Simulation summary

We ran MACE-MPA-0 (machine-learned potential) on NaFeP in P4/nmm (remark: without LO-TO splitting) and found that its top zone-centre optical mode is 339 cm⁻¹. When a sheet of Tl2O is calculated with optB88-vdW (remark: without LO-TO splitting), the top zone-centre optical mode is 385 cm⁻¹. When C4Cl3CoO4Si in R3 is calculated with r2SCAN+D3(BJ) (remark: without LO-TO splitting), the top zone-centre optical mode is 2164 cm⁻¹. When AuGaSTe in Cc is calculated with GGA-PBEsol (remark: without LO-TO splitting), the top zone-centre optical mode is 367 cm⁻¹. When CaCd2AsSb in P3m1 is calculated with optPBE-vdW (remark: without LO-TO splitting), the top zone-centre optical mode is 164 cm⁻¹. When Cs2AgRhF6 in Fm-3m is calculated with LDA+U (remark: without LO-TO splitting), the top zone-centre optical mode is 512 cm⁻¹. We ran PET-OMAD-S (machine-learned potential) on Ti4InSnC2 in P-6m2 (remark: without LO-TO splitting) and found that its top zone-centre optical mode is 636 cm⁻¹. We ran GGA-PBEsol on Au2ZnSiS4 in I-4 (remark: without LO-TO splitting) and found that its top zone-centre optical mode is 468 cm⁻¹. We ran MACE-MPA-0 (machine-learned potential) on CrCo2 in Cm (remark: without LO-TO splitting) and found that its top zone-centre optical mode is 238 cm⁻¹. We ran LDA on BiSb2Te4 in R-3m (remark: without LO-TO splitting) and found that its top zone-centre optical mode is 137 cm⁻¹. We ran PET-OMAD-S (machine-learned potential) on LuNbN2 in P63/mmc (remark: without LO-TO splitting) and found that its top zone-centre optical mode is 658 cm⁻¹. When Al2LiAgO4 in P-6m2 is calculated with SevenNet-l3i5 (machine-learned potential) (remark: without LO-TO splitting), the top zone-centre optical mode is 907 cm⁻¹. When VMoCr2C2 in Pm is calculated with GGA-PBEsol (remark: without LO-TO splitting), the top zone-centre optical mode is 762 cm⁻¹. When C7H3F2P in P21/m is calculated with rVV10 (remark: without LO-TO splitting), the top zone-centre optical mode is 3151 cm⁻¹. When C14H10N2 in P2_1/c (0.5 GPa) is calculated with HSE06+D3(BJ) (remark: without LO-TO splitting), the top zone-centre optical mode is 3619 cm⁻¹. We ran PET-OMat-S (machine-learned potential) on Sr2CdGeN in P2_1/m (remark: without LO-TO splitting) and found that its top zone-centre optical mode is 460 cm⁻¹.